Computed values

Calculations on NiSi (Pnma) (MnP-type, b < a < c, (010)[100] shear, all other stress components relaxed) with DFT (r2SCAN) yield a d(Ni–Si) of the most stretched bond at shear strain γ = 15.2% of 2.685 Å, a d(Ni–Si) of the most stretched bond at shear strain γ = 16.4% of 2.723 Å, a d(Ni–Si) of the most stretched bond at shear strain γ = 17.5% of 2.760 Å, a d(Ni–Si) of the most stretched bond at shear strain γ = 18.4% of 2.790 Å, a d(Ni–Si) of the most stretched bond at shear strain γ = 19.2% of 2.961 Å and a d(Ni–Si) of the most stretched bond at shear strain γ = 21% of 3.026 Å.